Zn3Cd2S4Se (Cm) by LDA (remark: doubtful: it includes the strain energy of another functional's geometry) -> mixing energy relative to Cd5S4Se and Zn5S4Se in the Imm2 structure 9.535 meV atom⁻¹